Simulation summary

Ga2Al2As3Sb (C2), -3% biaxial strain in the (001) plane, other dimensions held
functional: HISS
computed direct band gap: 1.818 eV
elastic strain energy: 25.61 meV per atom
mean in-plane stress σ∥ (positive = tensile): -6.066 GPa

HfTaIn4 (No. 123), -1% (001) biaxial strain
functional: MACE-MPA-0 (machine-learned potential)
frequency of the lowest Γ-point optical mode (negative values denote imaginary frequencies): 56.77 1/cm

CdHg2S3 (No. 36)
functional: PBEsol+D3(BJ)
remark: doubtful: it includes the strain energy of another functional's geometry
formation energy: -0.39 eV atom⁻¹

SrSnSe2 (R-3m)
functional: PET-OMAD-S (machine-learned potential)
elastic modulus C44: 41.15 GPa
isotropic Poisson ratio (VRH): 0.270
isotropic aggregate VP: 3.966 km s⁻¹
S-wave velocity of the polycrystalline material: 2.226 km s⁻¹
elastic-constant Debye temperature TD: 241.5 K

OsCu5 (No. 65)
functional: DFT-PBEsol
K0: 202 GPa

CaLa2HfO6 (No. 146)
functional: SevenNet-l3i5 (machine-learned potential)
V/N: 15.2 Å3/atom

Nb3TiC2Ge2 (No. 156)
functional: vdW-DF2
formation energy: -0.51 eV atom⁻¹

IrSb (No. 194)
functional: DFT-r2SCAN
density of states within about 0.2 eV of the Fermi energy: 0.451 states/eV per atom
average vF: 7.808 10⁵ m/s

LaY2ZrO (P4/mmm)
functional: SCAN+rVV10
formation energy: -1.25 eV atom⁻¹

NbPt2Ni (No. 119)
functional: DFT-PBEsol
V/N: 14.3 Å3/atom

Rb6ICl5 (No. 189)
functional: PET-OMAD-S (machine-learned potential)
formation energy: -1.87 eV atom⁻¹

Y2AsTe (No. 160), using the Sc2AsTe cell parameters
functional: DFT-PBEsol
density of states within about 0.2 eV of the Fermi energy: 0.466 states/eV per atom
average vF: 4.198 10⁵ m/s
ħω_p (directional average): 3.359 eV
intraband plasma frequency ωp (E ∥ ab): 3.953 eV
ħω_p,c: 1.609 eV
direction-averaged ρλ: 20.48 10⁻¹⁶ Ω m²